Calculated properties

rhombohedral KAg₂SbBr₆ [No. 146] by r2SCAN+SOC => band gap E_g including spin-orbit coupling (r2SCAN) 2.35 eV
monoclinic MnZn₅ [No. 8] by r²SCAN => Mn 3d partial density of states at the Fermi level per eV per Mn atom 0.88, Zn 3d partial density of states at the Fermi level per eV per Zn atom 0.008